Computed values

a free-standing (001) film of 2 cation layers cut from polar orthorhombic (Pca21) HfO2, polar axis c, in-plane lattice relaxed, with areas as cut, bare, faces named by its polarization as cut; HSE06 on r2SCAN+rVV10 geometries (remark: not checked against measurements; the film left that phase as it relaxed, and what it became depends on the search; the k-mesh can miss a band edge); surface ionization energy at the positive end of the polarization: 9.53 eV; ionisation energy at the polarisation's negative face: 9.53 eV; electron affinity E_vac − E_C on the side with positive bound polarization charge: 2.75 eV; EA (negative polar face): 2.75 eV; calculated energy band gap (counting any surface states): 6.79 eV
Al₂O₃ glass, reaction Al-O + H2 → Al-H + H-O of one molecule with one Al-O bond, attack at the Al of one AlO5 unit, 1.83 Å bond taken as typical, leaving O shared by 3 Al at 98° and 107° to this bond; transition-state theory on r2SCAN+rVV10 (remark: not checked against measurements; a learned potential made the glass; includes the molecule's move from another atom, where it may react more easily; no tunnelling or back reaction); log10 of the attempt frequency in s⁻¹ at 25 °C, including the zero-point energy factor: 13.3; log10 of the attempt frequency in s⁻¹ at 400 °C, including the zero-point energy factor: 13.2; log10 of the attempt frequency in s⁻¹ at 900 °C, including the zero-point energy factor: 13.2
Al_In + H near the interface of amorphous HfO₂ on amorphous In₂O₃, distance from interface 1 into the amorphous In₂O₃: 3.0 Å; hybrid DFT (HSE06) (remark: one site in one model); spin-only total magnetic moment of the supercell, charge state +3: 0.00 μ_B
isolated neutral Ne–Au atom pair, most stable electronic state found, E = 0 for the dissociated atoms; scalar-relativistic MP2 (remark: not checked against measurements); interatomic potential at 1.3 Å: 23.70 eV; interatomic potential at 1.4 Å: 15.03 eV; interatomic potential at 1.5 Å: 9.622 eV; interatomic potential at 1.6 Å: 6.250 eV; interatomic potential at 1.8 Å: 2.817 eV; interatomic potential at 2 Å: 1.378 eV
zinc-blende SiGe (space group F-43m), Pt on Si's site, an ordered alloy, in its lowest form at each charge; hybrid DFT (HSE06) (remark: the same atoms are lower as another defect; the spin is unsure; not checked against measurements); Fermi level above E_V at which the stable charge state changes between 0 and -1, for a hydrostatic volume change of -1.5%: 0.775 eV; Fermi level above E_V at which the stable charge state changes between 0 and -1, for a hydrostatic volume change of +1.5%: 0.765 eV; ε(0/-1) − E_VBM at -2% (001) biaxial strain, lowest-energy orientation: 0.798 eV; ε(0/-1) − E_VBM at +2% (001) biaxial strain, lowest-energy orientation: 0.509 eV; ε(0/-1) − E_VBM for the lowest-energy orientation under [110] uniaxial stress at -1% strain: 0.725 eV; ε(0/-1) − E_VBM for the lowest-energy orientation under [110] uniaxial stress at +1% strain: 0.699 eV
ruthenium aluminide (RuAl) (space group Pm3̄m), vacancy-assisted Fe migration, replacing ruthenium, with a ruthenium-site vacancy as its partner; optB86b-vdW on r2SCAN geometries (remark: the same calculation in r2SCAN missed its lab check; an upper bound); activation energy of diffusion at a fixed vacancy concentration: 2.20 eV
gas-phase dissociative ionization e⁻ + Ni(CO)3(NMe3) → Ni(CO)3 + NMe3⁺ + 2 e⁻; r2SCAN-D4//ωB97X-D3(BJ) (remark: not checked against measurements); thermochemical onset at 0 K: 8.41 eV
alpha-quartz silica (space group P3₂21), P–vacancy complex (PSi–VO), global-minimum configuration found for each charge state; DFT (r2SCAN) (remark: not checked against measurements); lowest diagonal component of the elastic dipole tensor in its principal axes, for charge state +1 and a Fermi level at the valence band edge (positive if it swells the crystal): -11.6 eV; middle of the three eigenvalues of the elastic dipole P, charge state q = +1, Fermi level pinned at the VBM, P > 0 for expansion: -3.1 eV; maximum eigenvalue of the elastic dipole tensor P_ij for q = +1 and E_F = E_VBM (positive = expansive): 0.3 eV
reaction BH₂(NCO)(g) + e⁻ → BH(NCO)⁻(g) + H(g); r2SCAN-D4//ωB97X-D3(BJ) (remark: not checked against measurements; a ground state's spin is unsure); thermochemical onset at 0 K: 3.69 eV
the gas-phase ligand exchange Cu(iPr-amd) + SiH2Cl2 → CuCl + SiH2ClN(C(CH3)(NCH(CH3)2))(CH(CH3)2), iPr-amd: N,N'-diisopropylacetamidinate; transition-state theory with Eckart tunneling on r2SCAN-D4//ωB97X-D3(BJ) (remark: not checked against measurements; a lower saddle may exist; overstated, as the saddle lies below the reactants; the pair may be trapped as a complex); log10(k_∞/cm³ molecule⁻¹ s⁻¹) at 100 °C: -9.6; log10(k_∞/cm³ molecule⁻¹ s⁻¹) at 200 °C: -9.7; log10(k_∞/cm³ molecule⁻¹ s⁻¹) at 300 °C: -10.5; log10(k_∞/cm³ molecule⁻¹ s⁻¹) at 400 °C: -11.3
Hf₀.₅Zr₀.₅O₂ (Pca2₁) doped with Ce at 6.25% of the cation sublattice, ε = -3% (biaxial), (001) film, Hf₁₅Zr₁₅Ce₂O₆₄ SQS supercell, uniform P reversal along the tetragonal-mediated path; r2SCAN+rVV10 (remark: not checked against measurements); polarization switching barrier: 53.6 meV per formula unit; reaction energy of polarization switching, E_final − E_initial, without dopant rearrangement: 2.7 meV per formula unit; ferroelectric polarization P_s along c, half of the total reversal 2P_s: 60.5 μC/cm2
gas-phase dissociative ionization e⁻ + Ta(O)H(OiPr)2 → Ta(O)H(OiPr) + OiPr⁺ (rearranged) + 2 e⁻; PBE0-D3(BJ)//ωB97X-D3(BJ) (remark: not checked against measurements); thermochemical onset at 0 K: 10.93 eV
wurtzite AlN alloyed with Mg and Ti at 4.17% and 4.17% of the cation sites, respectively, σ = 0, Al₄₄Mg₂Ti₂N₄₈ SQS (one configuration), homogeneous P reversal, wurtzite → h-BN-like → inverted wurtzite; DFT (LDA) (remark: not checked against measurements); polarization switching barrier: 154.1 meV per formula unit; reaction energy of polarization switching, E_final − E_initial, without dopant rearrangement: 1.8 meV per formula unit; ferroelectric polarization P_s along c, half of the total reversal 2P_s: 133.3 μC/cm2
surface reaction AlH₃(N(CH₃)₃)(ads) → AlH₃(ads) + N(CH₃)₃(ads) on Co(0001); rev-vdW-DF2 (remark: this method puts whole depositions too far uphill); ΔE of reaction with adsorbates at infinite separation: 0.85 eV
layered hexagonal (held flat) GaN with Sc on 25% of the cation sites, clamped to the wurtzite phase's (0001) plane at +2% biaxial strain, one quasi-random Ga36Sc12N48 cell; HSE06 on r2SCAN+rVV10 geometries (remark: not checked against measurements); total energy difference with respect to the wurtzite-phase film: 293.0 meV per formula unit
Ag adatom defect in free-standing monolayer WSe₂ (2H phase); r2SCAN+rVV10 (remark: such values missed their lab check); (+1/0) level relative to the valence band maximum: 0.57 eV; (+1/0) level's depth below the conduction band minimum: 1.13 eV; ε(+1/0) vs. vacuum: -4.77 eV; (0/-1) level relative to the valence band maximum: 1.86 eV; (0/-1) level's depth below the conduction band minimum: -0.16 eV; ε(0/-1) vs. vacuum: -3.48 eV